{"formula": "reaction Pt(MeCp)(CH3)3* → Pt(CH3)3* + (MeCp)* on Si-terminated PtSi(011) (axes b < a < c)", "xc": "harmonic transition-state theory on r²SCAN+rVV10//rev-vdW-DF2", "remark": "the same calculation in rev-vdW-DF2 missed its lab check on barriers; further bonds break past the saddle", "log₁₀ of the forward rate constant kf (s⁻¹) at 200 °C": 5.1, "log₁₀ of the forward rate constant kf (s⁻¹) at 300 °C": 6.3, "log₁₀ of the forward rate constant kf (s⁻¹) at 400 °C": 7.2, "log10 of the reverse rate coefficient in s⁻¹ per surface site at 300 °C, for unit coverages of the reacting species": -13.3, "log10 of the fraction of gas-phase collisions with the surface that lead to reaction at 300 °C": -1.4}
{"formula": "gaseous SeEt2⁺", "case": "doublet, cation of: diethylselenium", "xc": "ωB97X-D3(BJ)", "q_Hirshfeld(Se) [e]": 0.52, "Hirshfeld partial charge of each Et group [e]": 0.24, "spin population (Hirshfeld) of the selenium atom": 0.85, "Hirshfeld spin population on each ethyl ligand": 0.07}
{"formula": "amorphous HfO2 with 6.7 OH/nm²", "case": "HfCl4 adsorbed on a full inhibitor layer of (dimethylamino)trimethylsilane (bound by SiMe3(NMe2) + H* → SiC3H9* + C2H7N; 2.5 per nm²), surface cell area 1.19 nm²", "xc": "ωB97M-V//r²SCAN+rVV10", "remark": "not checked against measurements; one patch of a glass that a learned potential made", "molecular adsorption energy, E(surface + molecule) − E(surface) − E(molecule) [eV]": -1.58}
{"formula": "hydrogen-terminated silicon (111) with one Si-H bond per top-layer atom", "case": "etch step (*Si)GeH2Cl → *SiH + GeHCl(g) (GeHCl leaving), cell area 1.15 nm²", "xc": "HSE06-D3(BJ)//r²SCAN+rVV10", "remark": "its k-points omit Γ, so the gap may be too wide", "theoretical Eg of the thin slab before reaction, surface states included [eV]": 1.85, "slab HOMO energy vs. vacuum before the reaction step [eV]": -5.58, "energy of the lowest unoccupied state of the initial slab, referenced to vacuum [eV]": -3.73, "theoretical HOMO–LUMO gap of the thin slab after the step (including surface states, any gaseous product removed) [eV]": 1.85, "position of the slab's highest occupied electronic level after the step and loss of any gaseous product (vacuum level set to zero) [eV]": -5.27, "vacuum-aligned lowest unoccupied level of the product slab, free of gaseous products [eV]": -3.42}
{"formula": "bare Ru(0001)", "case": "bis(ethylcyclopentadienyl)ruthenium adsorbed on a full inhibitor layer of butanal (bound by butanal → C4H7O* + ½ H2; 3.8 per nm²), 1.57 nm² cell", "xc": "optB88-vdW//r²SCAN+rVV10", "remark": "not checked against measurements", "molecular adsorption energy, E(surface + molecule) − E(surface) − E(molecule) [eV]": -0.97}
{"formula": "gaseous SnCl4(thf)", "case": "name: tetrachloro(tetrahydrofuran)tin", "xc": "ωB97X-D3(BJ)", "minimum Sn–Cl distance between central atom and ligand [Å]": 2.298, "longest center-to-ligand Sn–Cl distance [Å]": 2.317, "Sn–O separation [Å]": 2.337, "minimum bond angle θ(Cl–Sn–Cl) [deg]": 98, "∠(Cl–Sn–Cl)_max [deg]": 118, "smallest angle between Sn–Cl and Sn–O bonds at the same Sn atom [deg]": 81}
{"formula": "a free-standing (101) film of 6 cation layers cut from tetragonal (P42/nmc) HfO2", "case": "indexed on a 3.6 × 3.6 × 5.2 Å cell, bare, doped with 1 Si for Hf per 45 Å² cell, dopants in the middle layers", "xc": "r²SCAN on r²SCAN+rVV10 geometries", "remark": "not checked against measurements", "Si substitution energy referenced to α-cristobalite (taken up) and monoclinic HfO2 (given off) [eV per Si]": 0.906, "absolute change in vacuum-level offset upon doping [eV]": 0.11}
{"formula": "MoN", "sg": "No. 62", "case": "Si_N defect", "xc": "PBEsol on r²SCAN geometries", "remark": "not checked against measurements; the perfect host can distort, which makes this less sure", "Si impurity formation energy, referenced to bulk Si and N2 [eV]": 4.19}
{"formula": "adlayer of Cp on Al-terminated θ-CuAl2(001)", "case": "supercell area of 1.46 nm²", "xc": "optB88-vdW//rev-vdW-DF2", "remark": "not checked against measurements", "E_form per adsorbate (mean, 0.7 nm⁻², reference states CH4(g), H2(g)) [eV]": 4.93, "E_form per adsorbate (mean, 1.4 nm⁻², reference states CH4(g), H2(g)) [eV]": 4.93, "E_form per adsorbate (mean, 2.1 nm⁻², reference states CH4(g), H2(g)) [eV]": 4.90, "E_form per adsorbate (mean, 2.7 nm⁻², reference states CH4(g), H2(g)) [eV]": 4.86, "E_form per adsorbate (mean, 3.4 nm⁻², reference states CH4(g), H2(g)) [eV]": 5.16, "E_form per adsorbate (mean, 4.1 nm⁻², reference states CH4(g), H2(g)) [eV]": 5.31}
{"formula": "bare Cu(111)", "case": "bis(ethylcyclopentadienyl)ruthenium adsorbed on a full inhibitor layer of pyridine (bound by pyridine → C5H4N* + ½ H2; 4.7 per nm²), 1.48 nm² cell, gas at 10 Pa", "xc": "transition-state theory on r²SCAN+rVV10", "remark": "not checked against measurements; with estimated vibrations", "log10(equilibrium coverage) of the molecularly adsorbed species at 250 °C, as a fraction of sites and with reactions neglected": -9.2}
{"formula": "MoO2Cl2 adsorbate on the Ti-terminated face of bare TiN(111)", "case": "adsorbed without dissociation, 1.08/nm²", "xc": "rev-vdW-DF2", "remark": "the same calculation in r2SCAN+rVV10 missed its lab check; partly dissociated, with a bond stretched by over 18%; at best metastable, as a reacted form is lower in r2SCAN+rVV10", "E_ads (negative for stable adsorption) [eV]": -7.74}
{"formula": "surface reaction Mo(NH)(CO)3(ads) → Mo(NH)(CO)2(ads) + CO(ads) on Mo/N-terminated β-Mo2N(001)", "xc": "rev-vdW-DF2", "remark": "this method missed its lab check; only an estimate, as no saddle converged", "intrinsic activation energy of the surface step, from the adsorbed reactant [eV]": 0.38}
{"formula": "the gas-phase reaction SiH3(NiPr2) + H2O → SiH2(NiPr2)(OH) + H2", "xc": "r²SCAN-D4//PBE0-D3(BJ)", "enthalpy change of the reaction at 298 K [kJ/mol]": -101.0}
{"formula": "dangling bond on a silicon atom with two Si and one O nearest neighbors, in the vicinity of the interface of the Si(001)/SiO2/HfO2 stack", "case": "0.5 Å into the Si from interface 4, the lower (001) face of Si against SiO2, total charge 0, reaction: Si-F → bare Si + F in a nearby bond", "xc": "HISS + transition-state theory with a kT/h prefactor", "remark": "one path at one site in one model; the bonds that change differ from those named; not checked against measurements", "log10 of the forward rate per second (at 125 °C)": -24.5, "log10 of the forward rate per second (at 400 °C)": -9.0, "log10 of the reverse rate per second (at 125 °C)": 2.8, "log10 of the reverse rate per second (at 400 °C)": 7.2}
{"formula": "polar orthorhombic (Pca21) Hf0.5Zr0.5O2 with Mg on 6.25% of the cation sites and compensating vacancies on 3.12% of the O sites", "case": "biaxially strained (0%) (001) film, one Hf15Zr15Mg2O62 special quasi-random supercell, monodomain state, direction 1 the long axis and direction 3 the polar axis, with P measured from fluorite", "xc": "LDA", "remark": "not checked against measurements", "e33 piezoelectric coefficient [C/m2]": -0.76, "e31 piezoelectric coefficient [C/m2]": 0.10, "e32 piezoelectric coefficient [C/m2]": -1.00, "e15 piezoelectric coefficient [C/m2]": 0.19, "e24 piezoelectric coefficient [C/m2]": 0.91}
{"formula": "hydroxylated α-Al2O3(0001) surface with 15.3 bridging OH groups per nm²", "case": "band of the O-H stretch of OH bonded to two Al (one mode per cell) at the reacting site before the step O-H* + O-MoF5* → (O)2MoF4* + HF (earlier: MoF6 binds at O-H and loses F as HF), 1.4 nm² surface cell", "xc": "rev-vdW-DF2", "remark": "not checked against measurements", "surface-normal component of the infrared intensity per cell [km/mol]": 12}
{"formula": "Al3Nb", "sg": "No. 139", "case": "V_Al defect, Al site, Wyckoff position 4d, Al3Ti-type (D0_22)", "xc": "RPBE + defect scattering theory", "remark": "not checked against measurements; only the initial slope, as a whole at.% may add far less; may not be converged with the cell's size", "direction-averaged residual resistivity per atomic percent in the dilute limit [μΩ cm per at.%]": 108}
{"formula": "Ta((CH3)3CN)(N(CH3)2)2(NH) adsorbed on N-terminated ε-TaN(10-11)", "xc": "rev-vdW-DF2", "net adsorbate charge (Bader partitioning of the electron density) [e]": -0.67, "adsorption-induced work function change at a coverage of one adsorbate per 1.96 nm² [eV]": -0.56, "top harmonic vibrational frequency of the adsorbed species [cm⁻¹]": 3228}
{"formula": "SiO2 on (110) silicon", "case": "Si dangling bond (backed by three Si, a centre of the Pb family) (charge 0; spin moment 1 μB; 1.0 Å into the Si from the interface; nearest its centre are Si at 0.0 Å, Si at 2.3 Å and Si at 2.3 Å) in a stack", "xc": "PBEsol on HSE06 geometries", "remark": "atoms' shifts narrowly missed their lab check; one small model of the interface", "defect-induced initial-state O 1s CLS of a single atom at 3.9 Å from the centre of the defect [eV]": 0.00, "mean initial-state O 1s core-electron binding energy shift (ΔCEBE) induced by the defect on 2 atoms lying 4.1 Å from its centre [eV]": 0.00, "defect-induced initial-state O 1s CLS of a single atom at 4.2 Å from the centre of the defect [eV]": 0.00}
{"formula": "gas-phase reaction MoCl5 + Si(OH)(NH2)3 → Mo(OSi(NH2)3)Cl4 + HCl", "case": "second reactant: a molecular model of a silanol on nitride; surface modeled: silicon nitride", "xc": "PW6B95-D3(BJ)//ωB97X-D3(BJ)", "remark": "not checked against measurements", "ΔH‡(298 K) relative to separated reactants on the doublet surface [kJ/mol]": -14.4}
{"formula": "gaseous Ru(dmbd)(CO)2⁺", "case": "doublet, cation of: dicarbonyl(2,3-dimethylbutadiene)ruthenium", "xc": "ωB97X-D3(BJ)", "q_Hirshfeld(Ru) [e]": 0.39, "Hirshfeld charge on the 2,3-dimethylbutadiene ligand [e]": 0.43, "Hirshfeld charge q(CO) of each carbonyl ligand [e]": 0.09, "spin population (Hirshfeld) of the ruthenium atom": 0.96, "Hirshfeld spin population on the 2,3-dimethylbutadiene ligand": 0.02, "ρ_spin per CO ligand (Hirshfeld)": 0.01}
{"formula": "beta-Si3N4", "case": "Ir_i defect, net magnetization 1 μB (q = +2), 2 μB (q = +1)", "xc": "r²SCAN", "remark": "such values missed their lab check", "relaxation energy in charge state +2, from the equilibrium geometry of charge state +1 [eV]": 1.02, "mean number of phonons emitted (Huang–Rhys factor) on relaxing in charge state +2 from the charge +1 geometry": 18, "effective phonon energy ħΩ in charge state +2, along the +2/+1 configuration coordinate [meV]": 50, "relaxation energy in charge state +1, from the equilibrium geometry of charge state +2 [eV]": 1.05, "mean number of phonons emitted (Huang–Rhys factor) on relaxing in charge state +1 from the charge +2 geometry": 22, "effective phonon energy ħΩ in charge state +1, along the +2/+1 configuration coordinate [meV]": 42}
{"formula": "elementary step AlH(CH3)2* → AlH(CH3)* + CH3* over the Al/Sc termination of Al3Sc(111) after deposition of 16.4 Al atoms per nm²", "case": "supercell area of 1.16 nm²", "xc": "harmonic transition-state theory on rev-vdW-DF2", "remark": "this method missed its lab check on clean surfaces' barriers; the surface itself rearranges; counts from the reactant's rearranged layer", "log10 of the fraction of gas-phase collisions with the surface that lead to reaction at 300 °C": 0.0}
{"formula": "gas-phase EI fragmentation pathway AlH3(OH2) + e⁻ → [AlH3]⁺ + H2O + 2e⁻", "xc": "CCSD(T)//ωB97X-D3(BJ)", "remark": "not checked against measurements", "thermochemical threshold Eth(0 K) [eV]": 11.21}